DFT-PBE run on SnSi5C6 (C2), P = 15 GPa finished: average electron effective mass = 0.29 m₀
DFT-PBE run on Ti2PbSrO6 (Pmm2), ε_[010] = +1.2%, uniaxial (remark: doubtful) finished: average electron effective mass = 0.93 m₀
DFT (r2SCAN) run on GaInO3 II, P = 1.5 GPa finished: average electron effective mass = 0.22 m₀
DFT-PBE run on CaTiO2Se (P3m1) (remark: doubtful) finished: average electron effective mass = 1.91 m₀
PBE+D3(BJ) run on In4AlGaSe3S3 (Cm), +2% biaxial strain in the (001) plane, other dimensions held finished: average electron effective mass = 0.24 m₀
DFT-PBE run on 3R-MoSSe finished: average electron effective mass = 0.57 m₀
DFT (LDA) run on Li2SbOF5 (P31) finished: average electron effective mass = 0.81 m₀
DFT-PBEsol run on SiGeO4 (F-43m) finished: average electron effective mass = 0.48 m₀
BLYP run on ZrSiC2 (R3m) finished: average electron effective mass = 0.51 m₀
DFT-PBEsol run on LaBiAl2O6 (P42/mcm), -3% biaxial strain in the (001) plane finished: average electron effective mass = 0.40 m₀
DFT-PBEsol run on Zn2CaO3 (R3), P = 5 GPa finished: average electron effective mass = 0.24 m₀
DFT (LDA) run on TiSnPb2O6 (Pmm2), (001) in-plane biaxial strain of -0.8% finished: average electron effective mass = 0.76 m₀